## amorphous La49Hf26Ba25 oxynitride with 13% N
r2SCAN+rVV10 results
remark: a learned potential made the glass
density: 6.65 g/cm³